Simulation summary

thortveitite-type In2Si2O7 by SevenNet-0 (machine-learned potential) -> ΔH_f -2.3 eV/atom
δ-GaSe [P63mc], sheet, 1 layer by MACE-MPA-0+D3(BJ) (machine-learned potential) -> ΔH_f -0.5 eV/atom